Calculated properties

An O atom (bonded to 3 Si at 1.76 to 1.78 Å; 4.3 Å from the defect's centre; 3.0 Å into the amorphous SiO2 from the interface) at an O vacancy (charge +2; 4.8 Å into the amorphous SiO2 from the interface) in a stack of a-Al2O3 on a-SiO2 was studied in r²SCAN ΔSCF on HSE06 geometries (remark: atoms' shifts narrowly missed their lab check; one small model of the interface; atoms move off their sites; includes this model's interface dipole), where its O 1s binding energy shift relative to the average inside the defect-free amorphous Al2O3 equals 3.40 eV.
Within r²SCAN ΔSCF on HSE06 geometries, an O atom (bonded to 4 In at 2.08 to 2.31 Å; 2.1 Å from the defect's centre; 3.2 Å into the amorphous In2O3 from the interface) at an O vacancy (charge +2; 1.3 Å into the amorphous In2O3 from the interface) in a stack of a-HfO2 on a-In2O3 (remark: atoms' shifts narrowly missed their lab check; one small model of the interface; includes a wider rearrangement of the stack) is found to have an O 1s binding energy shift relative to the average inside the defect-free amorphous In2O3 of 0.24 eV.
Within PBEsol ΔSCF on HSE06 geometries, an O atom (bonded to 3 Al at 1.73 to 1.94 Å; 1.9 Å from the defect's centre; 4.2 Å into the amorphous Al2O3 from the interface at the Ga face (0001) of Al0.25Ga0.75N) at an O vacancy (charge 0; 2.7 Å into the amorphous Al2O3 from the interface at the Ga face (0001) of Al0.25Ga0.75N) in a stack of Al2O3-on-Al0.25Ga0.75N heterostructure with (0001) substrate orientation (remark: atoms' shifts narrowly missed their lab check; one small model of the interface; the glass has partly ordered; atoms move off their sites) is found to have a XPS binding-energy shift of O 1s from the same atom's defect-free value of 0.75 eV, an initial-state part of the defect-induced O 1s BE shift (same atom, with vs. without the defect) of 0.87 eV and a final-state contribution to the O 1s core-level shift relative to the same atom without the defect of -0.12 eV.
Within r²SCAN ΔSCF, an O atom (bonded to 2 Hf at 2.03 to 2.05 Å and 1 Zr at 2.23 Å; 2.8 Å from the defect's centre; 4.2 Å into the orthorhombic Hf0.5Zr0.5O2 from the electrode's outer plane that the polarization points towards) at Al on Zr's site (2.8 Å into the orthorhombic Hf0.5Zr0.5O2 from the electrode's outer plane that the polarization points towards) in a stack of TiN(111)/Hf0.5Zr0.5O2/TiN(111) heterostructure with an orthorhombic Hf0.5Zr0.5O2 layer (remark: atoms' shifts narrowly missed their lab check; one small model of the interface; the stack's own moments are left out; the shift's zero is unsure by a few tenths of an eV) is found to have an O 1s core-level shift vs. the average line 3–5.5 Å from the metal in pristine orthorhombic Hf0.5Zr0.5O2 of -0.39 eV.
Within HSE06 ΔSCF, an O atom (bonded to 1 H at 1.02 Å and 2 Si at 1.76 to 1.81 Å; bonded to the added H; 2.7 Å into the amorphous SiO2 from the interface at the Si face (0001) of 4H-SiC) at an O vacancy with added 2 H (charge +2; 1.2 Å into the amorphous SiO2 from the interface at the Si face (0001) of 4H-SiC) in a stack of SiO2 on the polar planes of SiC (4H polytype) (remark: atoms' shifts narrowly missed their lab check; one small model of the interface; the passivant doesn't stay bonded at the defect) is found to have an O 1s binding energy shift relative to the average inside the defect-free amorphous SiO2 of 2.64 eV.
Within PBEsol ΔSCF on HSE06 geometries, an O atom (bonded to 2 Ge at 1.73 to 1.75 Å with an angle of 129°; 2.7 Å from the defect's centre; 4.0 Å into the amorphous GeO2 from the interface) at an O vacancy (charge 0; 1.5 Å into the amorphous GeO2 from the interface) in a stack of GeO2/Ge(001) stack (remark: atoms' shifts narrowly missed their lab check; one small model of the interface) is found to have an O 1s binding energy shift relative to the average inside the defect-free amorphous GeO2 of -0.49 eV, a ΔE_init(O 1s) relative to the mean binding energy inside defect-free a-GeO2 of -0.19 eV and an O 1s CLS, screening part (ref. mean line inside defect-free a-GeO2) of -0.30 eV.
An O atom (bonded to 2 Zn at 1.88 Å and 1 In at 2.09 Å; 2.9 Å from the defect's centre; 1.2 Å into the amorphous InGaZnO4 from the interface) at an O vacancy with added H (charge +1; 0.1 Å into the amorphous SiO2 from the interface) in a stack of model 2 of the amorphous SiO2/amorphous InGaZnO4 heterostructure was studied in r²SCAN ΔSCF on HSE06 geometries (remark: atoms' shifts narrowly missed their lab check; one small model of the interface; includes a wider rearrangement of the stack), where its XPS binding-energy shift of O 1s from the same atom's defect-free value equals 0.26 eV.
An O atom (neighbours In at 2.05 Å (which has 4 O), In at 2.11 Å (5 O), In at 2.23 Å (5 O); 2.37 Å from the defect) at an O vacancy holding one H (charge -1; as H on metal; the missing O was bonded to 4 In; nearest metals In at 1.7 Å, In at 1.9 Å, In at 2.6 Å, In at 2.6 Å and In at 4.0 Å) in amorphous In-Ga-Zn oxide (In:Ga:Zn = 10:1:1) was studied in HSE06 ΔSCF on r²SCAN geometries (remark: not checked against measurements; a learned potential made the glass; it may ionize in a larger cell; metals trap two of the electrons, and in HSE06 such forms are almost never as stable as charge +1; without the cell's charged background, about 0.2 eV higher per unit of positive charge), where its O 1s core-level shift (CLS) from the mean O binding energy in the pristine film equals 0.01 eV.
An O atom (neighbours Ga at 1.91 Å (which has 3 O), In at 2.09 Å (6 O), In at 2.10 Å (6 O); 3.18 Å from the defect) at an O vacancy (charge 0; the missing O was bonded to 1 In and 2 Ga; nearest metals Ga at 1.5 Å, Ga at 1.8 Å, In at 2.9 Å, In at 2.9 Å and Zn at 3.2 Å) in a-InGaZnO (In:Ga:Zn = 1:2:1) was studied in r²SCAN ΔSCF (remark: not checked against measurements; a learned potential made the glass), where its O 1s core-level shift (CLS) from the mean O binding energy in the pristine film equals -0.34 eV.
Within HSE06 ΔSCF, an O atom (bonded to 1 H at 0.96 Å, 2 Zn at 1.96 to 2.07 Å and 1 In at 2.21 Å; bonded to the added H; 2.9 Å into the amorphous InGaZn4O7 from the interface) at Mg on Zn's site with added H (charge +1; 2.2 Å into the amorphous InGaZn4O7 from the interface) in a stack of a-Al2O3 on a-InGaZn4O7 (remark: atoms' shifts narrowly missed their lab check; one small model of the interface) is found to have a XPS binding-energy shift of O 1s from the same atom's defect-free value of 2.31 eV.
An O atom (of a hydroxyl; neighbours Ga at 1.85 Å (which has 4 O), Zn at 2.00 Å (4 O); H at 0.974 Å; 0.97 Å from the defect) at interstitial H (charge +1; as a hydroxyl; nearest metals Ga at 2.4 Å, Zn at 2.5 Å, Ga at 3.2 Å, Ga at 3.3 Å and In at 3.4 Å) in non-crystalline InGaZnO4 formed by cooling at 270 kelvin per picosecond was studied in r²SCAN ΔSCF (remark: a learned potential made the glass; without the cell's charged background, about 0.2 eV higher per unit of positive charge), where its O 1s core-level shift (CLS) from the mean O binding energy in the pristine film equals 2.08 eV.
An O atom (in C2H7O3Sn; bonded to H and Sn) of the adsorbed product of the step O-Sn(OMe)3* + H2O → O-Sn(OH)(OMe)2* + MeOH (earlier: Sn(OMe)4 monomer binds at O-H and loses OMe as MeOH) on hydroxylated wurtzite ZnO(0001) with a bridging OH density of 5.6 × 10¹⁴ cm⁻² (coverage 0.92 per nm²) was studied in r²SCAN ΔSCF on r²SCAN+rVV10 geometries (remark: not checked against measurements; the slab has an unscreened polarization field; the product may have lower forms), where its O 1s XPS peak shift in binding energy, referenced to O with 2 bonded H neighbours in H2O vapour equals -4.96 eV, its O 1s binding-energy shift excluding final-state relaxation, relative to O coordinated to 2 H in gaseous H2O equals -1.87 eV and its final-state effect on the O 1s core-electron binding energy shift from O bonded to 2 H in gaseous H2O equals -3.09 eV.
Within r²SCAN ΔSCF on HSE06 geometries, an O atom (bonded to 2 Si at 1.66 to 1.67 Å with an angle of 166°; 5.5 Å from the defect's centre; 2.8 Å into the amorphous SiO2 from the Si/SiO2 interface at the channel's lower face) at an O vacancy (charge 0; 2.6 Å into the amorphous SiO2 from the SiO2/HfO2 interface nearest the channel's lower face) in a stack of HfO2/SiO2/Si(001) (remark: atoms' shifts narrowly missed their lab check; one small model of the interface) is found to have a XPS binding-energy shift of O 1s from the same atom's defect-free value of -0.03 eV.
Within PBEsol ΔSCF on r²SCAN+rVV10 geometries, an O atom (bonded to P and In of the surface) of reacted RuO4 (split into O3Ru (on In and P) and O (on In and P)) on clean (110) surface of InP (coverage 0.68 per nm²) (remark: not checked against measurements; other products may be lower) is found to have a ΔBE(O 1s) vs. O bonded to Ru in RuO4(g) of -3.15 eV.
Within r²SCAN ΔSCF, a substitutional Zn impurity at the In site paired with a substitutional Zn impurity at the In site (ZnIn–ZnIn) in cubic In2O3 (charge 0, on the In site with 6 O at 2.13 to 2.23 Å, atom: O with 1 O at 1.52 Å, 1 Zn at 2.06 Å and 2 In at 2.43 to 2.45 Å, 2.1 Å from the defect) (remark: such values missed their lab check; less sure, as charge may have moved towards the hole) is found to have a change in oxygen 1s binding energy from its perfect-crystal value of 2.02 eV and a final-state relaxation contribution to the O 1s BE shift from the perfect-lattice value of 0.09 eV.
An O atom (bonded to 1 Ga at 1.88 Å, 2 Zn at 1.95 to 2.05 Å and 1 In at 2.31 Å; 5.3 Å from the defect's centre; 6.9 Å into the amorphous In3GaZn2O8 from the other interface) at an O vacancy with added 2 F (charge 0; 6.6 Å into the amorphous In3GaZn2O8 from the interface) in a stack of amorphous Al2O3 on amorphous In3GaZn2O8 was studied in HSE06 ΔSCF (remark: atoms' shifts narrowly missed their lab check; one small model of the interface; includes a wider rearrangement of the stack), where its O 1s binding energy shift relative to the average inside the defect-free amorphous In3GaZn2O8 equals 1.18 eV.
Within r²SCAN ΔSCF, an O atom (of a hydroxyl; neighbours Ga at 1.88 Å (which has 5 O), Zn at 2.10 Å (5 O); H at 0.971 Å; 0.97 Å from the defect) at an O vacancy holding two H (charge +2; as one H on metal and a hydroxyl; the missing O was bonded to 1 Ga and 3 Zn; nearest metals Zn at 1.8 Å, Zn at 1.9 Å, Ga at 2.2 Å, Zn at 2.9 Å and Ga at 3.3 Å) in a-InGaZnO (In:Ga:Zn = 1:3:2) (remark: a learned potential made the glass; without the cell's charged background, about 0.2 eV higher per unit of positive charge) is found to have an O 1s core-level shift (CLS) from the mean O binding energy in the pristine film of 0.75 eV.
An O atom (neighbours Ga at 1.83 Å (which has 4 O), Ga at 1.93 Å (5 O), In at 2.30 Å (5 O), In at 2.58 Å (7 O)) in a-InGaZnO (In:Ga:Zn = 2:1:2) (defect-free, quenched sample 5) was studied in r²SCAN ΔSCF (remark: not checked against measurements; a learned potential made the glass), where its O 1s core-level shift (CLS) from the mean O binding energy in the pristine film equals 0.37 eV.
Within r²SCAN ΔSCF, an O atom (of a hydroxyl; neighbours Zn at 2.04 Å (which has 4 O), Zn at 2.08 Å (4 O), Zn at 2.15 Å (4 O); H at 0.983 Å; 0.98 Å from the defect) at interstitial H (charge +1; as a hydroxyl; nearest metals Zn at 2.4 Å, Zn at 2.5 Å, Zn at 2.5 Å, Ga at 3.0 Å and Zn at 3.0 Å) in amorphous oxide of Ga and Zn in the atomic ratio 1:1 (remark: a learned potential made the glass; without the cell's charged background, about 0.2 eV higher per unit of positive charge) is found to have an O 1s core-level shift (CLS) from the mean O binding energy in the pristine film of 1.50 eV.
Within HSE06 ΔSCF on r²SCAN geometries, an O atom (neighbours Ga at 1.83 Å (which has 4 O), In at 2.14 Å (7 O), In at 2.33 Å (5 O); H at 2.24 Å; 2.24 Å from the defect) at an O vacancy holding one H (charge -1; as H on metal; the missing O was bonded to 2 In and 1 Ga; nearest metals Ga at 1.6 Å, In at 1.9 Å, In at 2.4 Å, In at 3.1 Å and Ga at 3.1 Å) in amorphous oxide of In and Ga in the atomic ratio 2:1 (remark: not checked against measurements; a learned potential made the glass; metals trap two of the electrons, and in HSE06 such forms are almost never as stable as charge +1; without the cell's charged background, about 0.2 eV higher per unit of positive charge) is found to have an O 1s core-level shift (CLS) from the mean O binding energy in the pristine film of -0.21 eV.
Within LAK ΔSCF on r²SCAN geometries, an O atom (neighbours Ga at 1.83 Å (which has 4 O), Ga at 1.88 Å (4 O), Ga at 1.90 Å (4 O); 3.37 Å from the defect) at an O vacancy holding one H (charge -1; as H on metal; the missing O was bonded to 3 Ga; nearest metals Ga at 1.9 Å, Ga at 2.0 Å, Ga at 2.2 Å, Ga at 3.0 Å and Ga at 3.2 Å) in a-Ga2O3 (remark: not checked against measurements; a learned potential made the glass; metals trap two of the electrons; without the cell's charged background, about 0.2 eV higher per unit of positive charge) is found to have an O 1s core-level shift (CLS) from the mean O binding energy in the pristine film of 0.37 eV.
An O atom (bonded to 3 Al at 1.76 to 1.79 Å; 4.6 Å from the defect's centre; 3.4 Å into the amorphous Al2O3 from the interface) at an O vacancy (charge 0; 5.1 Å into the amorphous Al2O3 from the interface) in a stack of a-HfO2 on a-Al2O3 was studied in PBEsol ΔSCF on HSE06 geometries (remark: atoms' shifts narrowly missed their lab check; one small model of the interface), where its XPS binding-energy shift of O 1s from the same atom's defect-free value equals -0.15 eV, its initial-state part of the defect-induced O 1s BE shift (same atom, with vs. without the defect) equals -0.19 eV and its final-state contribution to the O 1s core-level shift relative to the same atom without the defect equals 0.04 eV.
Within PBEsol ΔSCF on r²SCAN geometries, an O atom (bonded to 1 Hf at 1.97 Å and 2 Mo at 2.03 to 2.09 Å; 3.4 Å from the defect's centre; 1.3 Å outside the electrode's outer plane) at Y on Hf's site (3.0 Å into the monoclinic HfO2(010) from the electrode's outer plane) in a stack of Mo(110)–monoclinic HfO2(010)–Mo(110) junction with O added at an areal density of 5.6 nm⁻² (remark: atoms' shifts narrowly missed their lab check; one small model of the interface; atoms move off their sites) is found to have a XPS binding-energy shift of O 1s from the same atom's defect-free value of 0.40 eV, an initial-state part of the defect-induced O 1s BE shift (same atom, with vs. without the defect) of 0.63 eV and a final-state contribution to the O 1s core-level shift relative to the same atom without the defect of -0.23 eV.
A hydroxyl's O at interstitial H (charge -1; with two electrons trapped on metals) in amorphous oxide of In and Ga in the atomic ratio 3:1 was studied in HSE06 ΔSCF on r²SCAN geometries (remark: a learned potential made the glass; without the cell's charged background, about 0.2 eV higher per unit of positive charge; most sites may ionize in a larger cell; some sites aren't minima in HSE06; some sites include a lasting rearrangement of the glass; most sites are probably less stable than at charge +1), where its average O 1s BE shift for the 4 sites with 1 In and 1 Ga nearest neighbors (vs. the O mean in the defect-free film) equals 0.68 eV.
An O atom (bonded to 1 Si at 1.68 Å, 2 Hf at 2.18 to 2.26 Å and 1 Ti at 2.34 Å; bonded to the added Si; 2.3 Å into the monoclinic HfO2(010) from the electrode's outer plane) at Si on Hf's site (3.1 Å into the monoclinic HfO2(010) from the electrode's outer plane) in a stack of monoclinic HfO2(010) between TiN(001) electrodes was studied in PBEsol ΔSCF on r²SCAN geometries (remark: atoms' shifts narrowly missed their lab check; one small model of the interface; the stack has a lower, rebuilt form; includes a wider rearrangement of the stack; the shift's zero is unsure by a few tenths of an eV), where its O 1s XPS chemical shift relative to the average binding energy 3–5.5 Å from the metal electrode in defect-free monoclinic HfO2(010) equals 1.38 eV, its O 1s core-level shift in the initial-state approximation, referenced to the average over sites 3–5.5 Å from the metal in defect-free m-HfO2(010) equals 1.06 eV and its core-hole screening contribution to the O 1s BE shift, referenced to the average over sites 3–5.5 Å from the metal in defect-free m-HfO2(010) equals 0.32 eV.
An O atom (of a hydroxyl; neighbours Zn at 1.98 Å (which has 4 O), In at 2.09 Å (5 O), In at 2.52 Å (6 O); H at 0.977 Å; 0.98 Å from the defect) at interstitial H (charge -1; as a hydroxyl; nearest metals In at 2.4 Å, In at 2.5 Å, In at 2.6 Å, Zn at 2.6 Å and In at 2.9 Å) in amorphous oxide of In and Zn in the atomic ratio 2:1 was studied in r²SCAN ΔSCF (remark: a learned potential made the glass; the structure isn't a minimum in HSE06; it may ionize in a larger cell; metals trap two of the electrons, and in HSE06 such forms are almost never as stable as charge +1; includes a lasting rearrangement of the glass; without the cell's charged background, about 0.2 eV higher per unit of positive charge), where its O 1s core-level shift (CLS) from the mean O binding energy in the pristine film equals 1.34 eV.
An O atom (of a hydroxyl; neighbours In at 2.22 Å (which has 5 O), In at 2.26 Å (5 O), In at 2.27 Å (6 O); H at 1.002 Å; 1.0 Å from the defect) at interstitial H (charge +1; as a hydroxyl; nearest metals In at 2.5 Å, In at 2.6 Å, In at 2.7 Å, In at 2.8 Å and Zn at 2.9 Å) in amorphous oxide of In and Zn in the atomic ratio 5:1 was studied in HSE06 ΔSCF on r²SCAN geometries (remark: a learned potential made the glass; without the cell's charged background, about 0.2 eV higher per unit of positive charge), where its O 1s core-level shift (CLS) from the mean O binding energy in the pristine film equals 1.34 eV.
An O atom (bonded to 2 Si at 1.65 to 1.66 Å with an angle of 139°; 2.3 Å from the defect's centre; 0.1 Å into the Si0.5Ge0.5 from the Si0.5Ge0.5/SiO2 interface at the channel's upper face) at a Si dangling bond (backed by one Ge, one O and one Si) with added Cl (charge 0; 0.2 Å into the Si0.5Ge0.5 from the Si0.5Ge0.5/SiO2 interface at the channel's upper face) in a stack of HfO2/SiO2 on Si0.5Ge0.5(001) strained to Si was studied in r²SCAN ΔSCF on HSE06 geometries (remark: atoms' shifts narrowly missed their lab check; one small model of the interface; the alloy is an ordered stand-in), where its XPS binding-energy shift of O 1s from the same atom's defect-free value equals 0.15 eV.
Within r²SCAN ΔSCF on r²SCAN+rVV10 geometries, an O atom (bonded to Mo; accepting an H bond from N; one of 2 alike) of intact adsorbed MoO2Cl2 on GaN(10-10), with one NH2 on each top Ga and one H on each top N (coverage 1.01 per nm²) (remark: not checked against measurements; less sure, as electrons probably drifted into a level that the hole pulls down) is found to have a ΔBE(O 1s) vs. O bonded to Mo in MoO2Cl2(g) of -3.62 eV and an O 1s core-level shift minus its initial-state part, relative to O bonded to Mo in gas-phase MoO2Cl2 of -1.51 eV.
Within HSE06 ΔSCF, an O atom (bonded to 1 Si at 1.64 Å and 2 Hf at 2.26 to 2.33 Å; 2.6 Å from the defect's centre; 1.0 Å into the amorphous HfO2 from the interface) at interstitial H (charge -1; 1.5 Å into the amorphous SiO2 from the interface) in a stack of amorphous HfO2 on amorphous SiO2 (remark: atoms' shifts narrowly missed their lab check; one small model of the interface) is found to have a XPS binding-energy shift of O 1s from the same atom's defect-free value of -0.05 eV.
Within HSE06 ΔSCF, an O atom (bonded to 1 H at 0.96 Å and 2 Ga at 1.86 to 1.99 Å; bonded to the added H; 3.7 Å into the amorphous InGa3Zn2O8 from the interface) at an O vacancy with added H (charge +3; 4.2 Å into the amorphous InGa3Zn2O8 from the interface) in a stack of a-HfO2 on a-InGa3Zn2O8 (remark: atoms' shifts narrowly missed their lab check; one small model of the interface; includes a wider rearrangement of the stack; atoms move off their sites; the passivant doesn't stay bonded at the defect) is found to have an O 1s binding energy shift relative to the average inside the defect-free amorphous InGa3Zn2O8 of 2.08 eV.
Within PBEsol ΔSCF on r²SCAN+rVV10 geometries, an O atom (in C5MoO5; bonded to C; O-C 1.16 Å; one of 3 alike) of reacted Mo(CO)6 (split into C5MoO5 (on Pt) and CO (on Pt)) on adsorbate-free Pt (111) facet (coverage 0.94 per nm²) (remark: not checked against measurements; other products may be lower) is found to have a core-level shift (CLS) of O 1s, after addition of the surface's pre-adsorption work function, with respect to O bound to C in the free hexacarbonylmolybdenum(0) molecule of -2.90 eV.